DFT results

| formula | case | method | remark | ⁴⁷Ti isotropic hyperfine coupling constant [MHz] |
|---|---|---|---|---|
| rutile (TiO2) | Pd_Ti, charge -2, spin 1, about D2h symmetry, nucleus: Ti with 6 O at 1.86 to 2.01 Å, 2.93 Å from the atom with the most spin, mean of 2 alike | PBEsol on HSE06 geometries | hardly checked against measurements for such a metal; much of the isotropic part may be the PAW potential's error; the orbital term is left out, and may be large | 0.53 |